Calculated properties

Calculations on Cu2HgSnSe4 (space group Pmn21, no. 31) with r2SCAN+rVV10 yield a principal EFG component Vzz at the Hg site of -2.79 ×10²¹ V/m² and an asymmetry parameter η of the Hg EFG tensor of 0.47.
With DFT-r2SCAN, we obtain for W2NiIr (space group Pmm2, no. 25) a principal EFG component Vzz at the Ir site of -6.09 ×10²¹ V/m², an asymmetry parameter η of the Ir EFG tensor of 0.15, a magnitude of the Ir quadrupole coupling constant of 120 MHz and an Ir NQR frequency ν_NQR (highest line) of 60.3 MHz.
With DFT-r2SCAN, we obtain for Hg3AsS4Cl (space group P63mc, no. 186) a principal EFG component Vzz at the Hg site of 40.9 ×10²¹ V/m², an asymmetry parameter η of the Hg EFG tensor of 0.36, a magnitude of the Hg quadrupole coupling constant of 383 MHz and a Hg NQR frequency ν_NQR (highest line) of 195 MHz.
Calculations on Sc2Rh4Pt2B (space group I4/mmm, no. 139) with DFT-r2SCAN yield a principal EFG component Vzz at the Pt site of -10.7 ×10²¹ V/m², an asymmetry parameter η of the Pt EFG tensor of 0.00 and a principal EFG component Vzz at the B site of 0.17 ×10²¹ V/m².
With DFT-r2SCAN, we obtain for Pd4Au4Bi (space group I4/mmm) a principal EFG component Vzz at the Au site of 8.92 ×10²¹ V/m² and an asymmetry parameter η of the Au EFG tensor of 0.13.
Calculations on FeCo2Pt (space group I4/mmm, no. 139) with DFT-r2SCAN yield a principal EFG component Vzz at the Pt site of -2.71 ×10²¹ V/m² and an asymmetry parameter η of the Pt EFG tensor of 0.00.
Calculations on BaSr2CaPt (space group P4/mmm) with DFT-r2SCAN yield a principal EFG component Vzz at the Pt site of 6.08 ×10²¹ V/m² and an asymmetry parameter η of the Pt EFG tensor of 0.00.
Calculations on CsRbHgF6 (space group P3m1, no. 156) with DFT-r2SCAN yield a principal EFG component Vzz at the Hg site of 4.57 ×10²¹ V/m², an asymmetry parameter η of the Hg EFG tensor of 0.01, a magnitude of the Hg quadrupole coupling constant of 42.8 MHz and a Hg NQR frequency ν_NQR (highest line) of 21.4 MHz.
With DFT-r2SCAN, we obtain for CaIr4In2Sn4 (space group I-42m, no. 121) a principal EFG component Vzz at the Ir site of 11.5 ×10²¹ V/m² and an asymmetry parameter η of the Ir EFG tensor of 0.74.
With DFT-r2SCAN, we obtain for Hf2NbPt (space group P4/mmm, no. 123) a principal EFG component Vzz at the Hf site of 7.56 ×10²¹ V/m² and a magnitude of the Hf quadrupole coupling constant of 616 MHz.
Calculations on Mn2FeO4 (space group C2/c, no. 15) with r2SCAN+U yield a principal EFG component Vzz at the Fe site of -4.62 ×10²¹ V/m² and an asymmetry parameter η of the Fe EFG tensor of 0.35.
Calculations on NbNiAuZn (space group P4mm) with DFT-r2SCAN yield a principal EFG component Vzz at the Nb site of 0.06 ×10²¹ V/m², a magnitude of the Nb quadrupole coupling constant of 0.460 MHz and a Nb NQR frequency ν_NQR (highest line) of 0.077 MHz.
With r2SCAN+rVV10, we obtain for Hg2NbF6 (space group P-31m, no. 162) a principal EFG component Vzz at the Hg site of 2.98 ×10²¹ V/m², an asymmetry parameter η of the Hg EFG tensor of 0.00, a magnitude of the Hg quadrupole coupling constant of 27.8 MHz and a Hg NQR frequency ν_NQR (highest line) of 13.9 MHz.
Calculations on Mg2MnIrO6 (space group R3, no. 146) with r2SCAN+U yield a principal EFG component Vzz at the Mn site of 0.22 ×10²¹ V/m², a magnitude of the Mn quadrupole coupling constant of 1.72 MHz, a Mn NQR frequency ν_NQR (highest line) of 0.517 MHz, a principal EFG component Vzz at the Ir site of 10.6 ×10²¹ V/m² and an asymmetry parameter η of the Ir EFG tensor of 0.00.
With r2SCAN+rVV10, we obtain for SrLaCu2 (space group R3m, no. 160) a principal EFG component Vzz at the Sr site of -2.02 ×10²¹ V/m², an asymmetry parameter η of the Sr EFG tensor of 0.00, a magnitude of the Sr quadrupole coupling constant of 14.9 MHz, a Sr NQR frequency ν_NQR (highest line) of 2.48 MHz, a principal EFG component Vzz at the La site of 3.65 ×10²¹ V/m² and an asymmetry parameter η of the La EFG tensor of 0.00.
With DFT-r2SCAN, we obtain for Pd3Ag4Au (space group Immm, no. 71) a principal EFG component Vzz at the Au site of 8.80 ×10²¹ V/m², an asymmetry parameter η of the Au EFG tensor of 0.49, a magnitude of the Au quadrupole coupling constant of 116 MHz and an Au NQR frequency ν_NQR (highest line) of 60.5 MHz.